DFT results

- W3GaC2 (P63/mmc): r²SCAN elastic constant C33 376.0 GPa, elastic constant C44 120.7 GPa, Poisson's ratio (Hill average) 0.318, longitudinal speed of sound in a polycrystal 5.267 km/s, transverse speed of sound in a polycrystal 2.722 km/s, elastic Debye temperature 392.2 K
- tetragonal La4Pd5In (No. 123): r²SCAN elastic constant C33 127.8 GPa, elastic constant C44 11.69 GPa, Poisson's ratio (Hill average) 0.403, longitudinal speed of sound in a polycrystal 3.416 km/s, transverse speed of sound in a polycrystal 1.379 km/s, elastic Debye temperature 162.9 K
- tetragonal Sc3Pt2Ag (No. 123): r²SCAN elastic constant C33 165.0 GPa, elastic constant C44 48.62 GPa, Poisson's ratio (Hill average) 0.340, longitudinal speed of sound in a polycrystal 4.342 km/s, transverse speed of sound in a polycrystal 2.138 km/s, elastic Debye temperature 270.1 K
- rhombohedral Cd3Al2O6 (No. 160): r²SCAN elastic constant C33 320.2 GPa, elastic constant C44 4.93 GPa, Poisson's ratio (Hill average) 0.444
- tetragonal BaCuZnGe2 (No. 119): HSE12 elastic constant C33 109.8 GPa, elastic constant C44 61.10 GPa, Poisson's ratio (Hill average) 0.201, longitudinal speed of sound in a polycrystal 4.413 km/s, transverse speed of sound in a polycrystal 2.699 km/s, elastic Debye temperature 322.0 K
- rhombohedral Hf3Ru4Al (No. 166): GGA-PBEsol elastic constant C33 340.6 GPa, elastic constant C44 110.6 GPa, Poisson's ratio (Hill average) 0.296, longitudinal speed of sound in a polycrystal 5.248 km/s, transverse speed of sound in a polycrystal 2.824 km/s, elastic Debye temperature 374.6 K
- rhombohedral CuGaSi2O6 (No. 146): GGA-PBEsol elastic constant C33 296.6 GPa, elastic constant C44 11.35 GPa, Poisson's ratio (Hill average) 0.380
- tetragonal MgCoGe (No. 129): HSE06 elastic constant C33 167.0 GPa, elastic constant C44 24.22 GPa, Poisson's ratio (Hill average) 0.297, longitudinal speed of sound in a polycrystal 5.379 km/s, transverse speed of sound in a polycrystal 2.888 km/s, elastic Debye temperature 388.0 K
- tetragonal ordered MgS0.25Se0.5Te0.25 (No. 121): AM05 elastic constant C33 56.38 GPa, elastic constant C44 22.07 GPa, Poisson's ratio (Hill average) 0.347, longitudinal speed of sound in a polycrystal 4.570 km/s, transverse speed of sound in a polycrystal 2.214 km/s, elastic Debye temperature 245.2 K
- hexagonal V4PbC2As (No. 187): HSE06 elastic constant C33 287.8 GPa, elastic constant C44 96.87 GPa, Poisson's ratio (Hill average) 0.280, longitudinal speed of sound in a polycrystal 5.939 km/s, transverse speed of sound in a polycrystal 3.281 km/s, elastic Debye temperature 466.9 K
- tetragonal YbSbO4 (No. 141): HSE06 elastic constant C33 303.6 GPa, elastic constant C44 60.47 GPa, Poisson's ratio (Hill average) 0.332, longitudinal speed of sound in a polycrystal 5.530 km/s, transverse speed of sound in a polycrystal 2.774 km/s, elastic Debye temperature 384.0 K
- tetragonal Sc2Rh4TlAl (No. 123): GGA-PBEsol elastic constant C33 237.5 GPa, elastic constant C44 93.67 GPa, Poisson's ratio (Hill average) 0.302, longitudinal speed of sound in a polycrystal 5.321 km/s, transverse speed of sound in a polycrystal 2.835 km/s, elastic Debye temperature 378.1 K
- tetragonal CsK2AsO4 (No. 121): GGA-PBEsol elastic constant C33 36.14 GPa, elastic constant C44 9.70 GPa, Poisson's ratio (Hill average) 0.368, longitudinal speed of sound in a polycrystal 3.618 km/s, transverse speed of sound in a polycrystal 1.653 km/s, elastic Debye temperature 204.2 K
- tetragonal W3Si2 (No. 127): HSE06 elastic constant C33 370.3 GPa, elastic constant C44 175.5 GPa, Poisson's ratio (Hill average) 0.337, longitudinal speed of sound in a polycrystal 5.393 km/s, transverse speed of sound in a polycrystal 2.677 km/s, elastic Debye temperature 369.5 K
- tetragonal Y2Pb (No. 129), in the Y2Sb lattice: r²SCAN elastic constant C33 159.1 GPa, elastic constant C44 38.57 GPa, Poisson's ratio (Hill average) 0.249, longitudinal speed of sound in a polycrystal 4.091 km/s, transverse speed of sound in a polycrystal 2.365 km/s, elastic Debye temperature 256.5 K
- hexagonal RbLiWO4 (No. 173), in the RbLiCrO4 lattice: r²SCAN elastic constant C33 86.68 GPa, elastic constant C44 25.34 GPa, Poisson's ratio (Hill average) 0.400, longitudinal speed of sound in a polycrystal 3.558 km/s, transverse speed of sound in a polycrystal 1.451 km/s, elastic Debye temperature 192.6 K